Simulation summary

Within r2SCAN on HSE06 geometries, a palladium-on-tin substitution (Pd(Sn)) in rutile stannic oxide (charge -1, spin 1/2, about C2h symmetry, nucleus: Pd with 6 O at 2.03 to 2.19 Å, part of the defect and with the most spin) (remark: transition-metal guests' couplings missed their lab check; the orbital term is left out, and may be large) is found to have an anisotropic hyperfine parameter b for ¹⁰⁵Pd (A∥ = a + 2b) of -36.3 MHz.